## gas-phase dissociative electron attachment e⁻ + Ru(CO)3(NMe3) → Ru(CO)3⁻ + NMe3
r2SCAN-D4//ωB97X-D3(BJ) results
remark: not checked against measurements
0 K thermochemical threshold energy: -0.35 eV

## TaN (tantalum(III) nitride) in P-6m2, isolated 1.76 nm thick (11-20) slab, 12 monolayers
RPBE on rescaled r2SCAN geometries results
remark: not checked against measurements
energy per atom relative to the bulk crystal at 0 K: 0.220 eV per atom
(E − E_bulk)/A at 0 K (A the nominal surface area): 2.84 J m⁻²

## Ge4Se3S in P-1, La_{Ge} defect, ordered alloy, Wyckoff position 2i with 1 S and 2 Se neighbors at an average distance of 2.53 Å
DD-RSH-CAM + a hydrogenic model with r2SCAN's band mass results
remark: less sure for a partly filled d or f shell; this method missed its lab check
E(1+/0) - E_VBM: 1.40 eV
E_CBM - E(1+/0): 0.01 eV

## bare Mo(110), MoO2Cl2 adsorbed on a full inhibitor layer of thiophene (bound by thiophene → C4H4S*; 2.6 per nm²), less one molecule per cell,, 1.54 nm² cell, gas at 10 Pa
transition-state theory on rev-vdW-DF2//r2SCAN+rVV10 results
remark: not checked against measurements; with estimated vibrations
base-10 logarithm of the equilibrium fractional coverage of the intact adsorbate at 400 °C, without reactions: 0.0

## amorphous oxide with a metal composition of In:Ga:Zn = 2:2:1, O atom (bonded to 3 In; 2.54 Å from the defect) at interstitial H (charge -1; as H on metal; nearest metals Ga at 1.8 Å, In at 2.0 Å, In at 2.7 Å, In at 3.0 Å and Ga at 3.0 Å)
HSE06 on r2SCAN geometries results
remark: such values missed their lab check; a learned potential made the glass; usually not the lowest form at this charge; the sign means little, as η is near 1
nuclear quadrupole coupling constant C_Q of ¹⁷O: 4.14 MHz

## amorphous oxide with a metal composition of In:Ga:Zn = 1:4:1, Ga atom (neighbours O at 1.85, 1.88, 1.89 and 1.96 Å; nearest metal Ga at 2.93 Å; 5.03 Å from the defect) at an O vacancy holding two H (charge +1; as H2; the missing O was bonded to 3 Ga; nearest metals Ga at 1.9 Å, Ga at 2.4 Å, Ga at 2.8 Å, Ga at 3.0 Å and Ga at 3.2 Å)
DFT (r2SCAN) results
remark: not checked against measurements; a learned potential made the glass; this method's Ga and In couplings were 30 to 70% too small in two measured radicals; the isotropic part lacks core polarization; this form is never the stable one in HSE06
A_iso(⁶⁹Ga): 58.7 MHz
⁶⁹Ga principal HFCC (smallest in magnitude): 57.3 MHz
⁶⁹Ga hyperfine principal value (intermediate in magnitude): 57.5 MHz
largest-magnitude principal value of the ⁶⁹Ga hyperfine tensor: 61.3 MHz

## the aqueous cleavage of the Y-O bond of Y(OH)2(H2O)-OSi(OH)3 (a cluster model of a silicate of Y) by HF, 3 further explicit waters, etchant at 1 mol/L, a path on which the metal first binds the new group
ωB97M-V/SMD//B3LYP-D4 results
remark: this method missed its lab check; the metal has fewer neighbors than in many solids, so may react far more easily than its film; the metal may hold too few waters; ωB97M-V's barriers on metals are below measured ones; forms with a further bridge, which can be much lower, were left out
electronic part (gas phase) of the Gibbs activation barrier at 25 °C: -9.8 kJ/mol
continuum solvation component of the Gibbs free energy barrier at 25 °C: 53.8 kJ/mol
ΔZPVE term in ΔG‡ (25 °C): -1.6 kJ/mol
thermal enthalpy term in the activation free energy at 25 °C: -5.0 kJ/mol
entropy term (-TΔS) of the free energy barrier at 25 °C: 8.8 kJ/mol

## electron-impact ion-pair formation from gas-phase IrCl2(OH) yielding IrCl2⁺ and OH⁻
ωB97M-V//ωB97X-D3(BJ) results
remark: not checked against measurements; a ground state's spin is unsure
0 K thermochemical threshold energy: 10.84 eV

## gas-phase dissociative ionization e⁻ + Zn(OiPr) → Zn + OiPr⁺ (rearranged) + 2 e⁻
CCSD(T)//ωB97X-D3(BJ) results
remark: not checked against measurements
0 K thermochemical threshold energy: 7.10 eV

## (101) surface of α-cristobalite SiO2 with a single-silanol density of 4.9 nm⁻², etch step (*NH)SiF3 + H2O(g) → *NH2 + SiF3(OH)(g) (H2O breaking the last Si-N back bond), 1.63 nm² surface cell
HSE06-D3(BJ)//r2SCAN+rVV10 with a ωB97M-V cluster correction results
remark: not checked against measurements; a better way to the gas may need less
desorption energy of the gas-phase product: 0.95 eV

## gas-phase ligand-exchange reaction MoBr4 + Si2H6 → MoHBr3 + SiH3SiH2Br
ωB97M-V//ωB97X-D3(BJ) results
remark: not checked against measurements
298 K reaction enthalpy: 24.9 kJ/mol
Gibbs free energy change for the reaction at 100 °C and 1 bar: 11.8 kJ/mol
Gibbs free energy change for the reaction at 200 °C and 1 bar: 7.7 kJ/mol
Gibbs free energy change for the reaction at 300 °C and 1 bar: 3.6 kJ/mol
Gibbs free energy change for the reaction at 400 °C and 1 bar: -0.7 kJ/mol

## InGaZnO4 (amorphous, bare surface), surface Ga atom (bonded to 4 O, and to N of the adsorbate; 1.8 Å below the adsorbate-free surface's top heavy atom) beside intact adsorbed Ti(NMe2)4, surface coverage 0.86 nm⁻²
r2SCAN on r2SCAN+rVV10 geometries results
remark: one small patch, and a learned potential made the glass; at best metastable, as a reacted form is lower
ground-state partial charge on Ga from Bader analysis: 1.84 e
QTAIM charge of Ga in the presence of the core hole, including the hole's charge: 2.19 e

## hydroxyl-terminated β-Ga2O3(010), 5.8 terminal OH and 5.8 bridging OH per nm², reaction O-H* + (O)2GaMe* → (O)3Ga* + CH4 (later ligand exchange; following O-H* + GaMe3 → O-GaMe2* + CH4 and then O-H* + O-GaMe2* → (O)2GaMe* + CH4; the grafted Ga is bonded to two O and two OH of the surface), 1.37 nm² surface cell
rev-vdW-DF2//r2SCAN+rVV10 results
remark: not checked against measurements
energy of reaction to the separated products: 0.52 eV
surface reaction energy excluding product desorption: 0.33 eV
desorption energy of the gaseous product: 0.19 eV

## rutile tin(IV) oxide in P42/mnm, Al_{Sn} defect, charge -1, atom: Sn with 6 O at 2.05 to 2.10 Å, 3.1 Å from the defect
DFT (r2SCAN) results
ground-state q_Bader(Sn): 2.56 e
Bader charge difference Δq of Sn (defective minus pristine crystal): -0.02 e

## H/Si(111) with one H atop every surface Si atom, recoil ejection of SiH from the surface, recoil group: whole SiH, direction: outward normal, Si-Si bonds to surface: 3, depth of group's Si below highest atom: 1.50 Å, cell: 1.15 nm², temperature: 0 K
PBEsol on r2SCAN geometries results
remark: the same calculation in r2SCAN missed its lab check on differences between elements' cohesive energies
rigid separation energy of neutral SiH from the surface (no atoms relaxed): 6.85 eV

## oxygen vacancy (V_O) in amorphous indium gallium zinc oxide with In:Ga:Zn = 1:2:1, 171-atom supercell, sample 5, E_F at the CBM, referenced to ½O2
HISS results
remark: a learned potential made the glass; not checked against measurements; corrected for the glass's own relaxation
combined formation (lowest) and long-range migration energy, E_f + E_b, in the +2 charge state: 5.56 eV